Calculated properties

chd adsorbed on Ir(211), chd: 1,3-cyclohexadiene by optB88-vdW//rev-vdW-DF2 (remark: the same calculation in rev-vdW-DF2 missed its lab check on binding energies) -> harmonic free energy of adsorption at 10 Pa (200 °C) -1.91 eV, harmonic free energy of adsorption at 10 Pa (300 °C) -1.63 eV, harmonic free energy of adsorption at 10 Pa (400 °C) -1.35 eV
CH3C(CH2)CH3 adsorbed on N-terminated ε-TaN(10-11) by r²SCAN+rVV10//rev-vdW-DF2 (remark: the same calculation in rev-vdW-DF2 missed its lab check on binding energies) -> harmonic free energy of adsorption at 10 Pa (200 °C) -0.87 eV, harmonic free energy of adsorption at 10 Pa (300 °C) -0.59 eV, harmonic free energy of adsorption at 10 Pa (400 °C) -0.31 eV
BH2Cl adsorbed on Rh(111) by optB88-vdW//rev-vdW-DF2 (remark: the same calculation in rev-vdW-DF2 missed its lab check on binding energies; some starts fell apart, so it may be short-lived) -> harmonic free energy of adsorption at 10 Pa (200 °C) -0.90 eV, harmonic free energy of adsorption at 10 Pa (300 °C) -0.65 eV, harmonic free energy of adsorption at 10 Pa (400 °C) -0.40 eV
adsorbed CO on Co(0001) by optB88-vdW//rev-vdW-DF2 (remark: the same calculation in rev-vdW-DF2 missed its lab check on binding energies) -> harmonic free energy of adsorption at 10 Pa (200 °C) -0.58 eV, harmonic free energy of adsorption at 10 Pa (300 °C) -0.35 eV, harmonic free energy of adsorption at 10 Pa (400 °C) -0.13 eV
SiH2I2 adsorbed on Si/Ti-terminated C54-TiSi2(131) (axes a < b < c) by RPBE//rev-vdW-DF2 (remark: the same calculation in rev-vdW-DF2 missed its lab check on binding energies; an adsorbate has partly split; some starts fell apart, so it may be short-lived) -> harmonic free energy of adsorption at 10 Pa (200 °C) 0.33 eV, harmonic free energy of adsorption at 10 Pa (300 °C) 0.59 eV, harmonic free energy of adsorption at 10 Pa (400 °C) 0.85 eV
SiH2I2 adsorbed on Si-terminated TaSi2(10-12) by rev-vdW-DF2 (remark: this method missed its lab check on binding energies; some starts fell apart, so it may be short-lived) -> harmonic free energy of adsorption at 10 Pa (200 °C) 0.13 eV, harmonic free energy of adsorption at 10 Pa (300 °C) 0.38 eV, harmonic free energy of adsorption at 10 Pa (400 °C) 0.64 eV
AlI adsorbed on the Al/Ni termination of NiAl(110) by rev-vdW-DF2 (remark: this method missed its lab check on binding energies) -> harmonic free energy of adsorption at 10 Pa (200 °C) -1.18 eV, harmonic free energy of adsorption at 10 Pa (300 °C) -0.93 eV, harmonic free energy of adsorption at 10 Pa (400 °C) -0.69 eV
Al(CH3)2Cl(ads) on Al3Ta(110) with Al termination by r²SCAN+rVV10//rev-vdW-DF2 (remark: the same calculation in rev-vdW-DF2 missed its lab check on binding energies) -> harmonic free energy of adsorption at 10 Pa (200 °C) -0.31 eV, harmonic free energy of adsorption at 10 Pa (300 °C) -0.03 eV, harmonic free energy of adsorption at 10 Pa (400 °C) 0.25 eV
adsorbed (CH3)3CNH2 on W(110) by optB88-vdW//rev-vdW-DF2 (remark: the same calculation in rev-vdW-DF2 missed its lab check on binding energies) -> harmonic free energy of adsorption at 10 Pa (200 °C) -0.17 eV, harmonic free energy of adsorption at 10 Pa (300 °C) 0.09 eV, harmonic free energy of adsorption at 10 Pa (400 °C) 0.35 eV
AlHI2(ads) on RuAl(100) with Al termination by r²SCAN+rVV10//rev-vdW-DF2 (remark: the same calculation in rev-vdW-DF2 missed its lab check on binding energies) -> harmonic free energy of adsorption at 10 Pa (200 °C) -1.59 eV, harmonic free energy of adsorption at 10 Pa (300 °C) -1.31 eV, harmonic free energy of adsorption at 10 Pa (400 °C) -1.03 eV
AlCpCl2 adsorbed on Al/Ir-terminated IrAl(110) by RPBE//rev-vdW-DF2 (remark: the same calculation in rev-vdW-DF2 missed its lab check on binding energies) -> harmonic free energy of adsorption at 10 Pa (200 °C) 0.17 eV, harmonic free energy of adsorption at 10 Pa (300 °C) 0.48 eV, harmonic free energy of adsorption at 10 Pa (400 °C) 0.79 eV
CH2NH(ads) on the mixed Mo–Si termination of tetragonal MoSi2(110) by optB88-vdW//rev-vdW-DF2 (remark: the same calculation in rev-vdW-DF2 missed its lab check on binding energies) -> harmonic free energy of adsorption at 10 Pa (200 °C) -0.72 eV, harmonic free energy of adsorption at 10 Pa (300 °C) -0.44 eV, harmonic free energy of adsorption at 10 Pa (400 °C) -0.17 eV
adsorbed SiH2Br2 on Mo(321) by rev-vdW-DF2 (remark: this method missed its lab check on binding energies; some starts fell apart, so it may be short-lived) -> harmonic free energy of adsorption at 10 Pa (200 °C) 0.20 eV, harmonic free energy of adsorption at 10 Pa (300 °C) 0.44 eV, harmonic free energy of adsorption at 10 Pa (400 °C) 0.68 eV
PH3 on Si-terminated RhSi(011) (MnP prototype, axes b < a < c) by optB88-vdW//rev-vdW-DF2 (remark: the same calculation in rev-vdW-DF2 missed its lab check on binding energies) -> harmonic free energy of adsorption at 10 Pa (200 °C) 0.13 eV, harmonic free energy of adsorption at 10 Pa (300 °C) 0.37 eV, harmonic free energy of adsorption at 10 Pa (400 °C) 0.60 eV
Hf(CH3)2Cp2 adsorbed on Hf/N-terminated HfN(100) by optB88-vdW//rev-vdW-DF2 (remark: the same calculation in rev-vdW-DF2 missed its lab check on binding energies; the program warned about an electronic state) -> harmonic free energy of adsorption at 10 Pa (200 °C) 0.11 eV, harmonic free energy of adsorption at 10 Pa (300 °C) 0.39 eV, harmonic free energy of adsorption at 10 Pa (400 °C) 0.66 eV
CH2CCCCH2 adsorbed on the Co/Si termination of CoSi2(110) by RPBE//rev-vdW-DF2 (remark: the same calculation in rev-vdW-DF2 missed its lab check on binding energies) -> harmonic free energy of adsorption at 10 Pa (200 °C) -0.33 eV, harmonic free energy of adsorption at 10 Pa (300 °C) -0.01 eV, harmonic free energy of adsorption at 10 Pa (400 °C) 0.30 eV
CH3CH(OH)CH2NCH2 on Ni-terminated δ-Ni2Si(100), indexed with b < a < c by optB88-vdW//rev-vdW-DF2 (remark: the same calculation in rev-vdW-DF2 missed its lab check on binding energies) -> harmonic free energy of adsorption at 10 Pa (200 °C) -0.51 eV, harmonic free energy of adsorption at 10 Pa (300 °C) -0.23 eV, harmonic free energy of adsorption at 10 Pa (400 °C) 0.05 eV
Al(hfac)(CH3)2 adsorbed on Ru(0001), hfac: hexafluoroacetylacetonate by r²SCAN+rVV10//rev-vdW-DF2 (remark: the same calculation in rev-vdW-DF2 missed its lab check on binding energies; some starts fell apart, so it may be short-lived) -> harmonic free energy of adsorption at 10 Pa (200 °C) -1.88 eV, harmonic free energy of adsorption at 10 Pa (300 °C) -1.53 eV, harmonic free energy of adsorption at 10 Pa (400 °C) -1.19 eV
cyclo[CH2CH2CH2CH2CH2] adsorbed on Si-terminated ZrSi2(021) (axes c < a < b) by r²SCAN+rVV10//rev-vdW-DF2 (remark: the same calculation in rev-vdW-DF2 missed its lab check on binding energies) -> harmonic free energy of adsorption at 10 Pa (200 °C) 0.74 eV, harmonic free energy of adsorption at 10 Pa (300 °C) 0.97 eV, harmonic free energy of adsorption at 10 Pa (400 °C) 1.20 eV
CH3CHCHC(CH3)O adsorbed on Co/Si-terminated CoSi(100) by r²SCAN+rVV10//rev-vdW-DF2 (remark: the same calculation in rev-vdW-DF2 missed its lab check on binding energies; the slab's lower magnetic state isn't used) -> harmonic free energy of adsorption at 10 Pa (200 °C) -0.96 eV, harmonic free energy of adsorption at 10 Pa (300 °C) -0.66 eV, harmonic free energy of adsorption at 10 Pa (400 °C) -0.35 eV
Al(CH3CH(CH2)CH3)2Br surface species on the Al-terminated (110) facet of γ-phase TiAl by rev-vdW-DF2 (remark: this method missed its lab check on binding energies; some starts fell apart, so it may be short-lived) -> harmonic free energy of adsorption at 10 Pa (200 °C) -0.05 eV, harmonic free energy of adsorption at 10 Pa (300 °C) 0.25 eV, harmonic free energy of adsorption at 10 Pa (400 °C) 0.55 eV
adsorbed CH3I on Cu(111) by rev-vdW-DF2 (remark: this method missed its lab check on binding energies) -> harmonic free energy of adsorption at 10 Pa (200 °C) 0.50 eV, harmonic free energy of adsorption at 10 Pa (300 °C) 0.71 eV, harmonic free energy of adsorption at 10 Pa (400 °C) 0.92 eV
adsorbed H2 on Pt(111) by r²SCAN+rVV10//rev-vdW-DF2 (remark: the same calculation in rev-vdW-DF2 missed its lab check on binding energies) -> harmonic free energy of adsorption at 10 Pa (200 °C) 0.62 eV, harmonic free energy of adsorption at 10 Pa (300 °C) 0.76 eV, harmonic free energy of adsorption at 10 Pa (400 °C) 0.89 eV
CoCl2 adsorbed on the Al/Co termination of CoAl(110) by RPBE//rev-vdW-DF2 (remark: the same calculation in rev-vdW-DF2 missed its lab check on binding energies) -> harmonic free energy of adsorption at 10 Pa (200 °C) -0.43 eV, harmonic free energy of adsorption at 10 Pa (300 °C) -0.16 eV, harmonic free energy of adsorption at 10 Pa (400 °C) 0.10 eV